DFT results

compound	case	functional	remark	result
the reaction SiH3CH3* → SiH2CH3* + H* on Ru/Si-terminated CsCl-type RuSi(110) precovered with 3.1 PF3 per nm²	0.97 nm² cell	rev-vdW-DF2	this method missed its lab check on clean surfaces' barriers	reverse barrier referenced to the products adsorbed separately 0.43 eV; transition-state energy referenced to the vapor-phase reactant -1.05 eV; ΔEa,app (covered − clean), with gas-phase reference states 0.24 eV
the reaction SiCl* + H* → HCl* + Si* on Ni-terminated δ-Ni2Si(100) (axes b < a < c) precovered with 15.3 Si per nm²	1.05 nm² cell	r2SCAN+rVV10//rev-vdW-DF2	the same calculation in rev-vdW-DF2 missed its lab check on clean surfaces' barriers; the barrier may be too high, as the path starts above the reactants' lowest state	reverse barrier referenced to the products adsorbed separately 0.78 eV
HCOOH* → CHOH* + O* on Ru(0001) at a MeCp precoverage of 1.9 nm⁻²	periodic surface cell of 1.59 square nanometres	r2SCAN+rVV10//rev-vdW-DF2	the same calculation in rev-vdW-DF2 missed its lab check on clean surfaces' barriers; an adsorbed state may be short-lived	reverse barrier referenced to the products adsorbed separately 1.39 eV
SiH2Cl2* → SiH2Cl* + Cl* on Ni/Si-terminated NiSi(111) with 1.9 Me-amd per nm²	1.54 nm² cell, Me-amd: N,N'-dimethylacetamidinate	RPBE//rev-vdW-DF2	the layer rearranges into a higher form than its reference, and a lower one may exist; the search may have missed a lower arrangement of the layer; getting through the layer probably has a higher barrier; an earlier saddle may be higher	reverse barrier referenced to the products adsorbed separately 2.30 eV
reaction CO* → C* + O* on Si-terminated tetragonal WSi2(112) precovered with 14.5 Si per nm²	periodic surface cell of 1.24 square nanometres	rev-vdW-DF2	this method missed its lab check on clean surfaces' barriers; the surface itself rearranges; the layer rearranges into a lower form than its reference; an adsorbed state may be short-lived; the search may have missed a lower arrangement of the layer	reverse barrier referenced to the products adsorbed separately 2.55 eV
*CH3CH2OH → *CH3CH2O + *H on Mo(110) predosed with chlorine to 8.9 atoms nm⁻²	periodic surface cell of 1.12 square nanometres	RPBE//rev-vdW-DF2	the layer rearranges into a higher form than its reference, and a lower one may exist	reverse barrier referenced to the products adsorbed separately 1.03 eV
the reaction SiHCl3* → SiHCl2* + Cl* on Co/Si-terminated CoSi(100) precovered with 20.5 Co per nm²	1.17 nm² cell	r2SCAN+rVV10//rev-vdW-DF2	the same calculation in rev-vdW-DF2 missed its lab check on clean surfaces' barriers; the energy of spin polarization is rev-vdW-DF2's; an adsorbed state may be short-lived; the slab's lower magnetic state isn't used; further bonds break past the saddle	reverse barrier referenced to the products adsorbed separately 2.99 eV
*HCOOH → *HCOO + *H on Rh(211) predosed with chlorine to 5.6 atoms nm⁻²	periodic surface cell of 1.07 square nanometres	RPBE//rev-vdW-DF2	-	reverse barrier referenced to the products adsorbed separately 0.56 eV; ΔEa,app (covered − clean), with gas-phase reference states 0.84 eV
dissociation of adsorbed Si3H8 into adsorbed SiH3SiH2 and SiH3 on the Si-terminated (112) surface of tetragonal MoSi2 carrying 5.6 I atoms per nm²	periodic surface cell of 1.24 square nanometres	optB88-vdW//rev-vdW-DF2	the same calculation in rev-vdW-DF2 missed its lab check on clean surfaces' barriers; the surface itself rearranges; the layer rearranges into a higher form than its reference, and a lower one may exist; the barrier may be far too high, as the path may not begin at the reactant's lowest pose; the search may have missed a lower arrangement of the layer; only an estimate, as no saddle converged	reverse barrier referenced to the products adsorbed separately 2.34 eV
dissociation of adsorbed SiH2I2 into SiH2I* and I* on Si-terminated CoSi2(111) bearing 1.8 PF3 per nm²	periodic surface cell of 1.12 square nanometres	RPBE//rev-vdW-DF2	-	reverse barrier referenced to the products adsorbed separately 1.49 eV; ΔEa,app (covered − clean), with gas-phase reference states 0.09 eV